First-principles data

At the MPB, on r²SCAN with the gap of HSE06 level, NaBeSb in P6$_{3}$/mmc shows a minimum center-to-center spacing of two waveguides at a wavelength of 1550 nm of 1162 nm.
At the MPB, on r²SCAN with the gap of HSE06 level, ordered Hg$_{0.4}$Cd$_{0.4}$Zn$_{0.2}$Te in C2 shows a minimum center-to-center spacing of two waveguides at a wavelength of 1550 nm of 1154 nm.
At the MPB, on r²SCAN with the gap of HSE06 level, InS (indium(II) sulfide) in R3m shows a minimum center-to-center spacing of two waveguides at a wavelength of 1550 nm of 1475 nm.
According to MPB, on r²SCAN+rVV10 with the gap of HSE06, AgCd2GaS4 in Pmn21 has a minimum center-to-center spacing of two waveguides at a wavelength of 1550 nm of 1788 nm.
At the MPB, on r²SCAN+rVV10 with the gap of G₀W₀@r²SCAN level, HgCdTeS in I212121 (gap: G0W0, wavelength: 1550, height: 310) shows a minimum center-to-center spacing of two waveguides at a wavelength of 1550 nm of 1157 nm.
At the MPB, on r²SCAN with the gap of HSE06 level, KGaTe$_{2}$ in I$\bar{4}$2d shows a minimum center-to-center spacing of two waveguides at a wavelength of 1550 nm of 1535 nm.
According to MPB, on r²SCAN+rVV10 with the gap of HSE06, AgInSeS in I2$_{1}$2$_{1}$2$_{1}$ has a minimum center-to-center spacing of two waveguides at a wavelength of 1550 nm of 1466 nm.
At the MPB, on r²SCAN with the gap of HSE06 level, wurtz-stannite CZSiS shows a minimum center-to-center spacing of two waveguides at a wavelength of 1550 nm of 1594 nm.
According to MPB, on r²SCAN with the gap of HSE06, β-lithium orthophosphate has a minimum center-to-center spacing of two waveguides at a wavelength of 1550 nm of 6367 nm.
At the MPB, on r²SCAN with the gap of HSE06 level, Mg$_{2}$ZnN$_{2}$ in I4/mmm shows a minimum center-to-center spacing of two waveguides at a wavelength of 1550 nm of 1548 nm.
According to MPB, on r²SCAN+rVV10 with the gap of HSE06, LiTlSe in P4/nmm has a minimum center-to-center spacing of two waveguides at a wavelength of 1550 nm of 1265 nm.
According to MPB, on r²SCAN+rVV10 with the gap of HSE06, chalcopyrite zinc silicon diarsenide in I$\bar{4}$2d has a minimum center-to-center spacing of two waveguides at a wavelength of 1550 nm of 1080 nm.
At the MPB, on r²SCAN with the gap of HSE06 level, La$_{3}$InTe$_{6}$ in Pnnm (gap: HSE06, wavelength: 1550, height: 310) shows a minimum center-to-center spacing of two waveguides at a wavelength of 1550 nm of 990 nm.
At the MPB, on r²SCAN with the gap of HSE06 level, Cu2MgSnSe4 in I-4 shows a minimum center-to-center spacing of two waveguides at a wavelength of 1550 nm of 1129 nm.
At the MPB, on r²SCAN with the gap of HSE06 level, MgTe (magnesium telluride) in F$\bar{4}$3m shows a minimum center-to-center spacing of two waveguides at a wavelength of 1550 nm of 1917 nm.
According to MPB, on r²SCAN+rVV10 with the gap of HSE06, MgSnAsP in I2$_{1}$2$_{1}$2$_{1}$ has a minimum center-to-center spacing of two waveguides at a wavelength of 1550 nm of 1202 nm.
At the MPB, on r²SCAN with the gap of HSE06 level, ordered Cd$_{0.5}$Zn$_{0.5}$Te$_{0.25}$Se$_{0.75}$ in C2 shows a minimum center-to-center spacing of two waveguides at a wavelength of 1550 nm of 1538 nm.
According to MPB, on r²SCAN with the gap of HSE06, Ag2InAlSe4 in I-4 has a minimum center-to-center spacing of two waveguides at a wavelength of 1550 nm of 1533 nm.
According to MPB, on r²SCAN with the gap of HSE06, MgAl$_{2}$SiN$_{4}$ in I$\bar{4}$2m has a minimum center-to-center spacing of two waveguides at a wavelength of 1550 nm of 2440 nm.
According to MPB, on r²SCAN with the gap of HSE06, Al2CS in I-42d has a minimum center-to-center spacing of two waveguides at a wavelength of 1550 nm of 1688 nm.
According to MPB, on r²SCAN with the gap of HSE06, Sr$_{2}$ZnN$_{2}$ in I4/mmm has a minimum center-to-center spacing of two waveguides at a wavelength of 1550 nm of 1554 nm.
At the MPB, on r²SCAN with the gap of HSE06 level, Na$_{2}$Zn$_{2}$Si$_{2}$O$_{7}$ in Ama2 shows a minimum center-to-center spacing of two waveguides at a wavelength of 1550 nm of 5048 nm.
At the MPB, on r²SCAN with the gap of HSE06 level, ordered Ga$_{0.5}$Al$_{0.5}$As$_{0.5}$P$_{0.5}$ in R3m shows a minimum center-to-center spacing of two waveguides at a wavelength of 1550 nm of 1250 nm.
At the MPB, on r²SCAN with the gap of HSE06 level, zinc-blende carborundum shows a minimum center-to-center spacing of two waveguides at a wavelength of 1550 nm of 1651 nm.
At the MPB, on r²SCAN with the gap of HSE06 level, Ga$_{2}$SiTe in I$\bar{4}$2d shows a minimum center-to-center spacing of two waveguides at a wavelength of 1550 nm of 992 nm.
According to MPB, on r²SCAN with the gap of HSE06, CdGa$_{4}$P$_{4}$S in R3m has a minimum center-to-center spacing of two waveguides at a wavelength of 1550 nm of 1289 nm.
At the MPB, on r²SCAN+rVV10 with the gap of HSE06 level, Ag$_{2}$GaBS$_{4}$ in I$\bar{4}$ shows a minimum center-to-center spacing of two waveguides at a wavelength of 1550 nm of 1564 nm.
At the MPB, on r²SCAN+rVV10 with the gap of HSE06 level, HgZnSeS in R3m shows a minimum center-to-center spacing of two waveguides at a wavelength of 1550 nm of 1391 nm.
At the MPB, on r²SCAN with the gap of HSE06 level, Cd$_{2}$ZnS$_{3}$ in Imm2 shows a minimum center-to-center spacing of two waveguides at a wavelength of 1550 nm of 1865 nm.
According to MPB, on r²SCAN+rVV10 with the gap of HSE06, ScIn$_{3}$S$_{6}$ in R3 has a minimum center-to-center spacing of two waveguides at a wavelength of 1550 nm of 1397 nm.
At the MPB, on r²SCAN with the gap of HSE06 level, zinc-blende GeC in F-43m shows a minimum center-to-center spacing of two waveguides at a wavelength of 1550 nm of 1501 nm.
At the MPB, on r²SCAN with the gap of HSE06 level, Cu2CdGeSeS3 in Cm, #8 shows a minimum center-to-center spacing of two waveguides at a wavelength of 1550 nm of 1317 nm.